Compound; Symmetry; System; Method; Remark; Result
unsupported 6-cation-layer slab model of the rutile (P42/mnm) TiO2 (101) surface; -; 2×1 cell of 50 Å² with 1 (O → 2 Cl) exchanges per face; one-shot HSE06 on r²SCAN+rVV10 orbitals and geometries; not checked against measurements; "surface energy σ (mean of both faces, relative to the crystal and free HCl and H2O at 0 K) 0.68 J m-2; E(products) − E(reactants) per O replaced by 2 Cl when the clean slab reacts with HCl and liberates H2O -1.312 eV; IE shift vs. bare film (from bulk E_v, avg. of both faces) 1.21 eV"
clean iridium (111) surface; -; ordered monolayer of the carboxylic acid C13H23F3O2 (R-COOH → RCOO* + ½ H2, R = 12,12,12-trifluorododecyl), packing density 3.14 molecules/nm², 1 per supercell; r²SCAN+rVV10 on rev-vdW-DF2 geometries; "this kind of calculation missed its lab check; such changes were mostly too negative"; ΔΦ -1.25 eV
hexagonal La2O3; P-3m1; Sb on La's site, charge +1, spin 1/2, about C3v symmetry, nucleus: Sb with 4 O at 1.99 Å, part of the defect and with the most spin; HSE06; this charge is never the stable one; f-orbital spin population in the atom's PAW sphere 0.014 electrons
amorphous Ga-Zn oxide (Ga:Zn = 1:5); -; "Zn atom (bonded to 3 O; to 4 O without the defect; 1.90 Å from the defect) at an O vacancy (charge 0; the missing O was bonded to 4 Zn; nearest metals Zn at 1.5 Å, Zn at 1.8 Å, Zn at 1.9 Å, Zn at 2.5 Å and Zn at 3.3 Å)"; HSE06 on r²SCAN geometries; "such values missed their lab check; a learned potential made the glass"; C_Q (e²qQ/h) of ⁶⁷Zn -14.1 MHz